At the r²SCAN+rVV10 with HSE06 band edges level, a P_Se center in Rb2Se2 in P-62m (site 2e at 0 0 0.3) shows an E(0/+1) - E_VBM of 0.37 eV, an E_CBM - E(0/+1) of 1.50 eV, an E(-1/0) - E_VBM of 1.55 eV and an E_CBM - E(-1/0) of 0.33 eV.

According to r2SCAN, B2InO6Sc (10-17) in R-3 (top layer half a layer of InO2, then BO) has a theoretical band gap at the surface of 2.86 eV.

According to r2SCAN, F_O-Si_Hf in ordered Hf0.5Zr0.5O2 in Pc (an ordered alloy) has an E_bind (energy released on pairing) for F_O^{+1} + Si_Hf^{0} -> (F_O-Si_Hf)^{+1} of 0.71 eV.

According to r2SCAN, C2Si2U3 (001) in I4/mmm (top layer half a layer of U, then Si, U and C) has a work function of 3.06 eV.